Computed values

According to PBEsol, a neutral La vacancy in La2CuGa4Al3 [P-4m2] (30-atom cell) (remark: doubtful: the average over energy may be far from the value at the Fermi level itself, and can even change the other way) has a density of states within about 0.4 eV of the Fermi level of 0.319 states/eV per atom. According to optB88-vdW, Ti5GeSi2 [Ama2] has a density of states within about 0.4 eV of the Fermi level of 0.731 states/eV per atom. According to r2SCAN-L, a neutral Pt antisite on the Mo site (Pt_Mo) in Mo2RhPt [P4/mmm] (calculated in a cell of 32 atoms) has a density of states within about 0.4 eV of the Fermi level of 0.804 states/eV per atom. At the r2SCAN+SOC level, a Sn dopant on a Ge site (Sn_Ge) in CaLaPd4Ge2 [P-6m2] (substitution level 1/8) shows a density of states within about 0.4 eV of the Fermi level of 0.538 states/eV per atom.